formula  symmetry  method  remark  result
P4/mbm V3B2(110) on Immm Nb3B4(101)  -  r2SCAN+rVV10  -  interfacial work of separation 5.13 J/m^2; shortest interfacial contact distance 2.10 angstrom; work function difference (V₃B₂ minus Nb₃B₄) 0.333 eV
film of rock-salt NdS(100) on cubic LaCd(100), lattice match 2  -  r2SCAN+rVV10  -  interfacial work of separation 1.61 J/m^2; shortest interfacial contact distance 2.86 angstrom; work function difference (NdS minus LaCd) -0.282 eV
F-43m SiGe(110) on Pa-3 MgTe2(110)  -  r2SCAN+rVV10  -  interfacial work of separation 1.16 J/m^2; shortest interfacial contact distance 2.61 angstrom; interface dipole (ID) 0.843 eV
I4/mmm In(110) on R-3c Al2O3(0001)  -  r2SCAN+rVV10  -  shortest interfacial contact distance 2.44 angstrom; interface dipole (ID) -0.147 eV
film of orthorhombic TiSi(110) on hexagonal Ru₂B₃(101̄0)  -  r2SCAN+rVV10  -  interfacial work of separation 3.47 J/m^2; shortest interfacial contact distance 2.01 angstrom; work function difference (TiSi minus Ru₂B₃) -0.964 eV
Cr(110)/HfO₂(100) (polar orthorhombic hafnia type)  -  r2SCAN+rVV10  this method failed a lab check: a work of adhesion's change between two substrates  interfacial work of separation 2.25 J/m^2; adhesion work (no more than twice the surface energy of the metal) 2.25 J/m^2; wetting angle 106 deg
hcp Er(101̄0) on top of Ruddlesden-Popper Ba₂ZrS₄(001)  -  r2SCAN+rVV10 with HSE06 band edges  this method failed a lab check: a barrier's change between two metals on one substrate; 4f levels left out  n-type Schottky barrier -1.23 eV; p-type Schottky barrier 2.60 eV
trigonal CaMg₂As₂(101̄1)/trigonal CaCd₂As₂(101̄1) heterointerface  -  r2SCAN+rVV10 with HSE06 band edges  -  VBM of CaMg₂As₂ relative to CaCd₂As₂ -0.534 eV; CBM of CaMg₂As₂ relative to CaCd₂As₂ 0.403 eV
Y₂Ni₃Si₅  Ibam  r2SCAN+rVV10  -  work of adhesion Wad on MgO(001) (r2SCAN+rVV10) 0.69 J/m^2
film of tetragonal AgInSe₂(101) on tetragonal InGaSb₂(100) [zincblende (110)], lattice match 2  -  r2SCAN+rVV10  -  interfacial work of separation 0.693 J/m^2; shortest interfacial contact distance 2.65 angstrom; interface dipole (ID) 0.587 eV
Fm-3m Al(100) on P21 HfZrO4(001) [ferroelectric hafnia (100)], fit 3  -  r2SCAN+rVV10 with HSE06 band edges  this method failed a lab check: a barrier's change between two metals on one substrate  n-type Schottky barrier 1.11 eV; p-type Schottky barrier 4.61 eV
film of rhombohedral RbPrSe₂(101̄4) on zinc-blende ZnTe(110)  -  r2SCAN+rVV10  -  interfacial work of separation 0.420 J/m^2; shortest interfacial contact distance 2.50 angstrom; interface dipole (ID) -1.15 eV
cubic LuNiSb(110)/tetragonal CuInS₂(110) heterointerface  -  r2SCAN+rVV10 with HSE06 band edges  -  VBM of LuNiSb relative to CuInS₂ 0.813 eV; CBM of LuNiSb relative to CuInS₂ -0.0311 eV
C2/m TaTe2(20-1) on P-62m Pt2Ge(10-10)  -  r2SCAN+rVV10  -  interfacial work of separation 1.37 J/m^2; shortest interfacial contact distance 2.54 angstrom; work function difference (TaTe₂ minus Pt₂Ge) -0.266 eV
film of orthorhombic BaAg₂(112) on orthorhombic LaYO₃(001)  -  r2SCAN+rVV10  -  shortest interfacial contact distance 2.56 angstrom; interface dipole (ID) 0.478 eV
Ru(0001) on CaCO3(10−14) (calcite structure)  -  r2SCAN+rVV10  this method failed a lab check: a work of adhesion's change between two substrates  interfacial work of separation 0.810 J/m^2; adhesion work (no more than twice the surface energy of the metal) 0.814 J/m^2; wetting angle 138 deg